Relaxed structures from a DFT study of the P vacancy at the In core of the 30° Shockley partial in InP (F-43m)

They can include metastable forms and reference structures, such as a clean host or a free molecule. Learned potentials proposed many of the starting structures, and made any amorphous part.

The defect in the perfect supercell (In288P287, charge +1), relaxed in r2SCAN:
575
Lattice="21.7031 -20.4618 0 21.7031 20.4618 0 0 0 16.707" pbc="T T T"
P 21.704 -17.903 0
In 24.119 -17.05 -0.002
P 16.879 -14.494 0.001
In 19.292 -13.64 0
P 12.057 -11.09 -0.001
P 19.289 -11.084 -0.001
In 14.468 -10.232 -0.001
In 21.7 -10.23 -0.001
P 14.468 -7.675 -0.001
P 21.698 -7.672 -0.001
In 9.648 -6.823 -0.001
In 16.878 -6.819 -0.001
In 24.109 -6.821 -0.001
P 9.647 -4.265 -0.001
P 16.879 -4.261 -0.001
P 24.112 -4.263 0
P 38.579 -4.276 0.021
In 4.829 -3.412 -0.001
In 12.059 -3.409 -0.001
In 19.29 -3.407 -0.001
P 4.827 -0.854 -0.001
P 26.523 -0.854 0.003
P 40.998 -0.85 0.004
P 19.289 -0.848 -0.001
In 0.012 0.004 0
In 7.239 0.002 -0.002
In 21.701 0.002 0.001
In 28.93 -0.001 0.004
In 36.192 0.008 0.038
P 21.702 2.559 -0.001
P 28.936 2.553 0.003
P 36.172 2.556 0.002
In 24.113 3.409 0.001
In 38.586 3.414 0.006
P 24.115 5.967 -0.001
P 31.352 5.953 0
In 26.527 6.817 0.001
In 33.76 6.816 0
P 26.528 9.374 -0.002
In 28.941 10.224 0
P 28.94 12.782 -0.001
P 24.117 16.196 -0.001
In 19.319 17.059 0
In 33.588 -3.318 0.263
In 34.964 -6.847 2.042
P 15.645 9.436 2.033
In 20.505 -17.045 2.09
P 20.498 -14.49 2.088
P 27.731 -14.494 2.086
In 15.675 -13.639 2.09
In 22.911 -13.639 2.087
P 15.674 -11.084 2.088
P 22.907 -11.082 2.087
P 30.138 -11.083 2.084
In 10.852 -10.235 2.088
In 18.085 -10.229 2.088
In 25.319 -10.232 2.086
In 32.547 -10.234 2.085
P 10.852 -7.678 2.087
P 18.084 -7.672 2.088
P 25.317 -7.674 2.087
P 32.549 -7.673 2.086
In 13.263 -6.821 2.087
In 20.494 -6.818 2.088
In 27.727 -6.829 2.088
P 6.031 -4.268 2.087
P 13.264 -4.263 2.087
P 20.496 -4.26 2.089
P 27.72 -4.27 2.091
P 34.986 -4.277 2.114
In 8.443 -3.411 2.087
In 15.675 -3.407 2.087
In 22.907 -3.409 2.09
In 30.116 -3.408 2.12
In 37.387 -3.376 2.105
P 1.208 -0.854 2.088
P 8.442 -0.853 2.087
P 22.908 -0.852 2.09
P 30.141 -0.855 2.094
P 15.674 -0.849 2.087
P 37.392 -0.835 2.114
In 3.623 0 2.087
In 10.854 0.004 2.086
In 18.084 0.007 2.087
In 25.318 0 2.093
In 32.543 0.009 2.122
In 39.81 0.014 2.099
P 3.618 2.557 2.087
P 10.853 2.563 2.084
P 18.084 2.566 2.084
P 25.321 2.556 2.091
P 32.559 2.556 2.092
P 39.794 2.565 2.092
In 6.031 3.41 2.086
In 13.263 3.421 2.083
In 20.497 3.412 2.087
In 27.731 3.407 2.094
In 34.97 3.413 2.095
P 13.26 5.983 2.079
P 20.496 5.971 2.083
P 27.733 5.963 2.09
P 34.967 5.966 2.089
In 8.439 6.82 2.085
In 22.909 6.818 2.087
In 30.146 6.81 2.09
In 15.661 6.863 2.062
P 22.91 9.377 2.084
P 30.146 9.368 2.088
In 18.074 10.234 2.073
In 25.323 10.226 2.087
P 18.069 12.796 2.064
P 25.322 12.784 2.086
In 20.49 13.635 2.074
In 27.736 13.635 2.088
P 20.495 16.195 2.09
In 22.914 17.051 2.085
P 14.461 12.796 4.144
P 21.706 -17.903 4.177
In 24.119 -17.05 4.176
P 16.881 -14.491 4.178
P 24.114 -14.494 4.176
In 19.294 -13.637 4.177
In 26.526 -13.642 4.175
P 12.058 -11.087 4.177
P 19.291 -11.081 4.176
P 26.522 -11.084 4.175
In 14.468 -10.23 4.177
In 21.702 -10.229 4.176
In 28.933 -10.236 4.175
P 14.468 -7.673 4.176
P 21.701 -7.671 4.176
P 28.933 -7.677 4.175
In 9.647 -6.825 4.176
In 16.879 -6.817 4.176
In 24.112 -6.822 4.177
In 31.341 -6.83 4.178
P 9.647 -4.266 4.176
P 16.881 -4.259 4.176
P 24.114 -4.263 4.179
P 31.348 -4.269 4.186
P 38.582 -4.265 4.174
In 4.825 -3.414 4.174
In 12.058 -3.41 4.175
In 19.292 -3.405 4.178
In 26.522 -3.411 4.187
In 33.75 -3.407 4.225
P 4.824 -0.856 4.176
P 12.057 -0.851 4.174
P 26.527 -0.855 4.182
P 33.765 -0.854 4.195
P 41.002 -0.852 4.183
P 19.29 -0.846 4.177
In 0.01 0.003 4.179
In 7.237 -0.002 4.175
In 14.468 0.006 4.174
In 21.703 0.002 4.179
In 28.935 -0.002 4.191
In 36.172 0.013 4.201
P 7.234 2.556 4.175
P 14.466 2.566 4.171
P 21.703 2.56 4.177
P 28.94 2.553 4.183
P 36.175 2.563 4.184
In 9.646 3.41 4.174
In 16.874 3.429 4.165
In 24.115 3.408 4.18
In 31.35 3.403 4.191
In 38.588 3.417 4.182
P 9.643 5.968 4.173
P 16.867 5.992 4.152
P 24.116 5.966 4.176
P 31.353 5.958 4.181
In 12.054 6.821 4.172
In 19.285 6.825 4.168
In 26.528 6.815 4.18
In 33.762 6.819 4.18
P 12.054 9.38 4.169
P 19.283 9.384 4.161
P 26.528 9.373 4.176
In 14.464 10.234 4.157
In 21.699 10.229 4.168
In 28.942 10.219 4.179
P 21.696 12.789 4.164
P 28.94 12.778 4.177
In 16.875 13.636 4.162
In 24.112 13.637 4.17
P 24.113 16.196 4.174
In 19.294 17.055 4.178
In 34.958 -6.828 6.241
P 15.67 9.382 6.246
P 18.084 12.789 6.249
In 20.502 -17.048 6.266
P 20.498 -14.492 6.265
P 27.73 -14.496 6.263
In 15.675 -13.639 6.267
In 22.91 -13.64 6.264
P 15.674 -11.083 6.265
P 22.906 -11.083 6.264
P 30.139 -11.086 6.262
In 18.085 -10.228 6.265
In 25.317 -10.232 6.263
P 10.852 -7.679 6.265
P 18.084 -7.671 6.264
P 25.318 -7.674 6.264
P 32.55 -7.678 6.262
In 13.262 -6.821 6.265
In 20.495 -6.817 6.264
In 27.728 -6.825 6.266
P 6.029 -4.269 6.263
P 13.263 -4.263 6.264
P 20.5 -4.259 6.266
P 27.734 -4.267 6.272
P 34.969 -4.27 6.297
In 8.441 -3.414 6.263
In 15.674 -3.406 6.264
In 22.913 -3.409 6.271
In 30.142 -3.415 6.282
In 37.378 -3.41 6.265
P 1.21 -0.854 6.266
P 8.44 -0.856 6.264
P 22.912 -0.851 6.268
P 30.147 -0.86 6.277
P 37.384 -0.854 6.274
P 15.673 -0.847 6.263
In 3.623 -0.001 6.265
In 10.852 -0.001 6.263
In 18.081 0.012 6.262
In 25.324 -0.003 6.274
In 32.554 -0.007 6.294
In 39.795 0.006 6.268
P 32.561 2.547 6.278
P 3.618 2.556 6.264
P 10.85 2.557 6.262
P 18.078 2.573 6.258
P 25.324 2.554 6.269
P 39.792 2.56 6.268
In 6.03 3.409 6.263
In 13.261 3.412 6.261
In 20.493 3.414 6.262
In 27.736 3.403 6.276
In 34.968 3.413 6.274
P 13.26 5.971 6.26
P 20.491 5.973 6.258
P 27.735 5.96 6.269
P 34.968 5.967 6.269
In 8.438 6.817 6.262
In 15.671 6.823 6.253
In 22.905 6.82 6.261
In 30.15 6.801 6.278
P 22.904 9.379 6.258
P 30.147 9.361 6.269
In 10.847 10.224 6.259
In 18.082 10.229 6.253
In 25.319 10.227 6.262
In 32.555 10.225 6.267
P 25.317 12.785 6.26
In 20.497 13.638 6.256
In 27.732 13.635 6.262
P 20.498 16.197 6.262
In 22.912 17.051 6.262
P 38.585 -4.268 8.348
P 9.643 5.966 8.35
In 12.053 6.819 8.348
In 19.287 6.822 8.348
P 12.053 9.378 8.347
P 19.287 9.381 8.344
In 14.465 10.223 8.338
In 21.701 10.228 8.348
P 14.47 12.779 8.319
P 21.701 12.787 8.345
In 16.878 13.634 8.337
In 24.116 13.637 8.349
P 24.116 16.195 8.35
In 19.293 17.054 8.347
P 21.705 -17.904 8.354
In 24.118 -17.051 8.353
P 16.881 -14.494 8.354
P 24.113 -14.495 8.352
In 19.292 -13.639 8.353
In 26.525 -13.643 8.352
P 12.057 -11.092 8.355
P 19.29 -11.083 8.353
P 26.522 -11.086 8.351
In 14.467 -10.233 8.354
In 21.701 -10.229 8.352
In 28.932 -10.236 8.35
P 14.467 -7.676 8.353
P 21.7 -7.671 8.352
P 28.935 -7.678 8.351
In 9.646 -6.824 8.352
In 16.878 -6.819 8.353
In 24.11 -6.82 8.352
In 31.347 -6.835 8.357
P 9.646 -4.266 8.352
P 16.879 -4.26 8.352
P 24.125 -4.262 8.359
P 31.354 -4.276 8.365
In 4.827 -3.414 8.351
In 12.057 -3.41 8.352
In 19.289 -3.404 8.352
In 26.54 -3.414 8.369
In 33.758 -3.422 8.405
P 4.825 -0.856 8.353
P 12.057 -0.852 8.352
P 26.534 -0.857 8.363
P 33.772 -0.87 8.377
P 40.999 -0.853 8.354
P 19.288 -0.845 8.35
In 0.006 0.002 8.353
In 7.237 -0.002 8.352
In 14.467 0.004 8.352
In 21.701 0.003 8.353
In 28.947 -0.01 8.372
In 36.176 0.001 8.359
P 28.944 2.546 8.365
P 7.234 2.556 8.352
P 14.466 2.563 8.351
P 21.7 2.561 8.351
P 36.175 2.555 8.359
In 9.646 3.408 8.351
In 16.875 3.422 8.351
In 24.112 3.41 8.354
In 31.364 3.371 8.386
In 38.585 3.413 8.354
P 31.357 5.935 8.367
P 16.871 5.983 8.351
P 24.113 5.967 8.35
In 26.525 6.816 8.354
In 33.76 6.813 8.359
P 26.526 9.374 8.35
In 28.939 10.223 8.353
P 28.938 12.781 8.351
In 20.501 -17.049 10.441
P 20.496 -14.494 10.441
P 27.731 -14.495 10.44
In 15.672 -13.647 10.443
In 22.909 -13.641 10.441
P 15.672 -11.089 10.442
P 22.906 -11.084 10.441
P 30.14 -11.085 10.437
In 18.083 -10.232 10.441
In 25.317 -10.233 10.44
In 32.548 -10.226 10.431
P 10.851 -7.678 10.441
P 18.083 -7.674 10.441
P 25.314 -7.674 10.439
P 32.557 -7.67 10.444
In 13.262 -6.821 10.441
In 20.493 -6.819 10.44
In 27.723 -6.824 10.435
In 34.98 -6.834 10.404
P 6.03 -4.267 10.44
P 13.263 -4.263 10.441
P 20.496 -4.26 10.44
In 8.442 -3.412 10.441
In 15.673 -3.408 10.441
In 22.907 -3.41 10.441
In 37.353 -3.408 10.411
P 1.208 -0.854 10.441
P 8.442 -0.854 10.441
P 22.907 -0.852 10.442
P 37.383 -0.857 10.445
P 15.673 -0.849 10.44
In 3.623 -0.001 10.441
In 10.853 0.002 10.441
In 18.083 0.007 10.44
In 25.318 -0.001 10.445
In 39.793 0.003 10.438
P 3.618 2.556 10.441
P 10.852 2.561 10.441
P 18.082 2.566 10.439
P 25.319 2.556 10.443
P 39.791 2.556 10.441
In 6.031 3.409 10.44
In 13.262 3.416 10.44
In 20.495 3.413 10.439
In 27.73 3.406 10.446
In 34.961 3.396 10.448
P 13.261 5.976 10.439
P 20.494 5.971 10.436
P 27.732 5.963 10.443
P 34.965 5.953 10.446
In 8.439 6.819 10.437
In 15.667 6.841 10.441
In 22.907 6.819 10.439
In 30.145 6.809 10.444
P 15.66 9.406 10.446
P 22.908 9.378 10.436
P 30.145 9.367 10.442
In 18.081 10.228 10.432
In 25.321 10.227 10.439
In 32.554 10.226 10.442
P 18.084 12.789 10.428
P 25.321 12.785 10.438
In 20.499 13.633 10.436
In 27.735 13.636 10.44
P 20.503 16.193 10.429
In 22.919 17.051 10.439
P 27.759 -4.267 10.457
P 34.963 -4.283 10.506
In 30.182 -3.423 10.47
P 30.155 -0.87 10.464
In 32.59 -0.098 10.511
P 32.573 2.482 10.476
P 21.704 -17.905 12.53
In 24.118 -17.052 12.53
P 16.875 -14.505 12.531
P 24.113 -14.495 12.529
In 19.287 -13.645 12.529
In 26.525 -13.644 12.528
P 12.057 -11.091 12.53
P 19.287 -11.088 12.529
P 26.521 -11.087 12.528
In 14.467 -10.233 12.53
In 21.698 -10.232 12.528
In 28.932 -10.24 12.525
P 14.467 -7.676 12.529
P 21.698 -7.674 12.529
P 28.917 -7.685 12.523
In 9.647 -6.823 12.529
In 16.878 -6.82 12.529
In 24.108 -6.822 12.528
In 31.315 -6.833 12.529
P 9.647 -4.265 12.529
P 16.879 -4.262 12.529
P 24.113 -4.265 12.53
P 38.599 -4.287 12.479
In 4.828 -3.412 12.529
In 12.058 -3.409 12.529
In 19.289 -3.407 12.529
In 26.523 -3.415 12.529
P 4.826 -0.854 12.529
P 12.058 -0.851 12.529
P 26.523 -0.857 12.534
P 40.997 -0.853 12.528
P 19.289 -0.848 12.529
In 0.01 0.003 12.53
In 7.239 0.001 12.529
In 14.468 0.005 12.529
In 21.7 0.002 12.53
In 28.931 -0.004 12.535
In 36.136 -0.024 12.513
P 36.166 2.531 12.535
P 7.236 2.56 12.529
P 14.467 2.564 12.528
P 21.701 2.559 12.528
P 28.938 2.552 12.535
In 9.647 3.415 12.528
In 16.877 3.421 12.528
In 24.112 3.41 12.53
In 31.353 3.393 12.532
In 38.577 3.4 12.526
P 9.646 5.975 12.527
P 16.875 5.983 12.526
P 24.114 5.967 12.528
P 31.352 5.95 12.532
In 12.056 6.83 12.526
In 19.29 6.822 12.525
In 26.526 6.817 12.53
In 33.759 6.814 12.531
P 12.053 9.392 12.521
P 19.291 9.381 12.52
P 26.527 9.375 12.528
In 21.705 10.227 12.525
In 28.94 10.224 12.529
In 14.449 10.272 12.537
P 14.438 12.846 12.539
P 21.705 12.787 12.524
P 28.939 12.782 12.528
In 16.869 13.604 12.519
In 24.119 13.638 12.527
P 24.117 16.196 12.528
In 19.327 17.056 12.518
P 31.41 -4.282 12.561
P 33.801 -1.055 12.604
In 33.927 -3.694 12.817
In 34.888 -6.427 14.477
In 20.502 -17.051 14.618
P 20.494 -14.496 14.618
P 27.74 -14.485 14.616
In 15.673 -13.645 14.618
In 22.907 -13.642 14.617
P 15.672 -11.088 14.618
P 22.904 -11.085 14.617
P 30.16 -11.058 14.613
In 10.852 -10.235 14.618
In 18.083 -10.231 14.617
In 25.315 -10.234 14.616
In 32.575 -10.19 14.606
P 10.852 -7.678 14.618
P 18.083 -7.674 14.617
P 25.312 -7.676 14.618
P 32.586 -7.616 14.599
In 13.262 -6.821 14.617
In 20.493 -6.819 14.617
In 27.722 -6.828 14.612
P 6.031 -4.267 14.618
P 13.263 -4.263 14.617
P 20.495 -4.261 14.618
P 27.728 -4.269 14.619
In 8.443 -3.411 14.618
In 15.674 -3.408 14.617
In 22.906 -3.41 14.618
In 30.13 -3.41 14.585
In 37.67 -3.321 14.593
P 1.211 -0.852 14.618
P 8.442 -0.852 14.617
P 22.906 -0.852 14.619
P 30.14 -0.858 14.625
P 15.674 -0.849 14.617
P 37.363 -0.831 14.622
In 3.626 0.003 14.618
In 10.854 0.003 14.617
In 18.084 0.007 14.617
In 25.316 0 14.62
In 32.553 -0.027 14.583
In 39.816 0.012 14.619
P 32.56 2.528 14.619
P 3.622 2.561 14.618
P 10.853 2.563 14.616
P 18.083 2.566 14.616
P 25.319 2.556 14.619
P 39.785 2.56 14.62
In 6.036 3.417 14.617
In 13.263 3.418 14.616
In 20.496 3.412 14.617
In 27.729 3.407 14.62
In 34.963 3.402 14.616
P 13.261 5.979 14.613
P 20.497 5.971 14.614
P 27.732 5.964 14.619
P 34.966 5.957 14.62
In 8.448 6.839 14.615
In 15.668 6.84 14.613
In 22.909 6.819 14.616
In 30.145 6.811 14.619
P 15.669 9.406 14.606
P 22.91 9.377 14.614
P 30.145 9.368 14.618
In 18.089 10.23 14.609
In 25.323 10.227 14.617
P 18.088 12.791 14.609
P 25.322 12.785 14.616
In 20.503 13.635 14.612
In 27.736 13.637 14.617
P 20.501 16.196 14.616
In 22.92 17.053 14.617
In 14.434 10.33 16.644
P 14.388 12.931 16.562
P 24.114 -14.493 16.705
In 26.527 -13.642 16.704
P 26.524 -11.084 16.703
In 28.935 -10.235 16.7
P 28.931 -7.675 16.702
In 31.348 -6.859 16.694
P 31.299 -4.289 16.701
In 26.52 -3.409 16.705
P 12.058 -0.85 16.705
P 33.769 -0.831 16.703
In 14.469 0.005 16.705
P 7.238 2.561 16.705
P 14.468 2.565 16.703
In 9.649 3.419 16.704
In 16.877 3.422 16.703
In 31.348 3.395 16.704
P 9.649 5.98 16.702
P 16.876 5.984 16.698
In 12.059 6.839 16.698
In 19.291 6.823 16.701
P 12.054 9.405 16.696
P 19.291 9.382 16.699
In 21.705 10.227 16.702
P 21.705 12.787 16.701
In 16.846 13.615 16.682
In 24.12 13.638 16.704
